Simulation summary

We ran r²SCAN+rVV10 on one Re atom on suspended single-layer 1H-MoS2 with one O substituting for S on the upper side (at the top of the penetration barrier) and found that its shortest Re-Mo distance is 2.33 Å and its deformation energy of the sheet is 7.42 eV.